Computed values

DFT (r2SCAN) run on MgPb2SnTe4 [P2/m] (remark: doubtful) finished: me* = 0.23 m_0
DFT (LDA) run on Cu2GaAlO4 [P-3m1], +1.6% biaxial strain in the (0001) plane, other dimensions held finished: me* = 0.54 m_0
r2SCAN+D3(BJ) run on CH7F5N6O2S [P-1] (remark: doubtful) finished: me* = 6.74 m_0
AK13 run on NO2 [P-1], at 4.5 GPa (remark: doubtful) finished: me* = 3.64 m_0
DFT (r2SCAN) run on BaPdO3 [P63/mmc] finished: me* = 1.06 m_0
rev-vdW-DF2 run on PbGe2Cl6 [C2/m], -1% uniaxial strain along [100] finished: me* = 0.52 m_0
r2SCAN+D3(BJ) run on C22H32O4 [P-1] finished: me* = 1.01 m_0
DFT-PBEsol run on chalcopyrite ZnSiP2 [I-42d], +1.6% biaxial strain in the (001) plane, other dimensions held finished: me* = 0.36 m_0 [measured: unstrained ZnSiP2 (I-42d): electron mass 0.4 m_e (single crystal)]
GLLB-SC run on TiSnPtS6 [P-31c] finished: me* = 1.27 m_0
GFN1-xTB (tight binding) run on WSSe [P-6m2], +1% biaxial strain in the (0001) plane, other dimensions held (remark: doubtful: it relaxed to a cell whose proportions differ from the given one's by over 8%) finished: me* = 0.56 m_0
DFT (LDA) run on Ca2MnO3 [Immm], +3.6% uniaxial strain along [010], other dimensions held finished: me* = 1.56 m_0
r2SCAN+D3(BJ) run on SrPbCl6 [R-3m] finished: me* = 0.33 m_0